Computed values

Within r²SCAN, Sr3CrN4 (space group Pmn2_1) is found to have a VB1–VB2 splitting of 0.06 eV.
C10H6N4O4 (space group P21/c) was studied in r2SCAN+rVV10, where its VB1–VB2 splitting equals 0.00 eV.
AlTaO4 (space group Pbcn) was studied in r²SCAN, where its VB1–VB2 splitting equals 0.00 eV.
KBiCd2F8 (space group Pmmm) was studied in r²SCAN, where its VB1–VB2 splitting equals 0.41 eV.
C12H38B4N2O6 (space group P-1) was studied in r2SCAN+rVV10, where its VB1–VB2 splitting equals 0.00 eV.
Tl3Mg2SnCl9 (space group P-3m1) was studied in r2SCAN+rVV10, where its VB1–VB2 splitting equals 1.22 eV.
Within r²SCAN, BeThN2 (space group Cmcm) is found to have a VB1–VB2 splitting of 0.74 eV.
Li2Ba2Pb7(P4O13)2(P2O7)2 (space group P-1) was studied in r²SCAN, where its VB1–VB2 splitting equals 0.00 eV.
Within r²SCAN, Mg3(BO3)F3 (space group P63/m) is found to have a VB1–VB2 splitting of 0.00 eV.
Rb2Ag2HfTe4 (space group C222) was studied in r2SCAN+rVV10, where its VB1–VB2 splitting equals 0.59 eV.
Within r2SCAN+rVV10, Ba4Bi2S (space group C2/m) is found to have a VB1–VB2 splitting of 0.08 eV.
K2LiInMo3O12 (space group P21) was studied in r²SCAN, where its VB1–VB2 splitting equals 0.00 eV.
BaMgPF (space group P4/nmm) was studied in r²SCAN, where its VB1–VB2 splitting equals 0.00 eV.
Within r²SCAN, Rb2LaPrO4 (space group P2/m) is found to have a VB1–VB2 splitting of 0.05 eV.
Within r²SCAN, Rb2HfF6 (space group P-3m1) is found to have a VB1–VB2 splitting of 0.00 eV.
Within r2SCAN+rVV10, InGa3Se4 (space group P63mc) is found to have a VB1–VB2 splitting of 0.30 eV.
SrNiN3 (space group C2/m) was studied in r²SCAN, where its VB1–VB2 splitting equals 0.28 eV.
Within r2SCAN+rVV10, C5H3ClN2O2 (space group P2_1/c) is found to have a VB1–VB2 splitting of 0.00 eV.
Within r²SCAN, Y6C3SeS2 (space group C2/m) is found to have a VB1–VB2 splitting of 0.00 eV.
Within r²SCAN, BaC2O4 (space group P-1) is found to have a VB1–VB2 splitting of 0.17 eV.
Rb3TbSc2Se6 (space group C2/m) was studied in r2SCAN+rVV10, where its VB1–VB2 splitting equals 0.00 eV.
BaLa2Se4 (space group I-42d) was studied in r2SCAN+rVV10, where its VB1–VB2 splitting equals 0.00 eV.
C16H32N4O8S2 (space group P-1) was studied in r2SCAN+rVV10, where its VB1–VB2 splitting equals 0.00 eV.
Within r2SCAN+rVV10, C11H14ClNO (space group P-1) is found to have a VB1–VB2 splitting of 0.02 eV.